Calculated properties

r²SCAN predicts that ordered SrNiRuSi1.5Ge0.5 (C2) (+0.75% biaxial strain in the (001) plane) has a V/N of 17.9 A^3/atom.
PBEsol predicts that LiLuZn (P-62m) has a V/N of 19.3 A^3/atom.
r²SCAN predicts that In3P2Sb (I-4m2) (at 3 GPa) has a V/N of 27.4 A^3/atom.
HSE06 gives Ta3Ir6Cu2Au (Immm) a V/N of 14.8 A^3/atom.
HSE06 gives Mo2Si3C5 (R3m) (+1% biaxial strain in the (0001) plane) a V/N of 11.3 A^3/atom.
rVV10 predicts that Ti2PSe2 (C2/m) has a V/N of 19.6 A^3/atom.
r2SCAN+SOC gives HfLi (P4/nmm) a V/N of 21.2 A^3/atom.
r²SCAN gives ordered Mg0.25Hg0.75S0.5Se0.5 (R3m) a V/N of 26.9 A^3/atom.